First-principles data

Neutral V_In (next to 1 In and 3 S) in a sheet of In2SeS (36-atom supercell, referenced to the pure elements) was studied in r2SCAN (remark: doubtful: it includes the strain energy of another functional's geometry), where its E_f equals 3.78 eV.